Computed values

Q: What does r2SCAN give for Mo (space group Im-3m) (under a constant hydrostatic tension of 2 GPa, in shear on (112) along [-1-11], other stresses relaxed, stress and strain counted from the hydrostatic state)?
A: The distance between the Mo-Mo neighbours that the load stretches most (at 15.8% shear strain) is 3.394 Å, the distance between the Mo-Mo neighbours that the load stretches most (at 17.5% shear strain) is 3.424 Å, the distance between the Mo-Mo neighbours that the load stretches most (at 19.2% shear strain) is 3.453 Å and the distance between the Mo-Mo neighbours that the load stretches most (at 21% shear strain) is 3.484 Å.